We ran HSE06 hybrid DFT on a neutral Ag interstitial in Ag4GaSn (C2/m) (24-atom cell, from the pure elements) (remark: doubtful: it includes the strain energy of another functional's geometry) and found that its energy of formation is 0.95 eV.